Simulation summary

| formula | symmetry | method | remark | excess enthalpy over a mechanical mixture of P3m1 LiAgAt2 and P3m1 LiAuAt2 [meV/atom] |
|---|---|---|---|---|
| Li3AgAu2At6 | P31m, #157 | AM05 | doubtful: it includes the strain energy of another functional's geometry | 2.462 |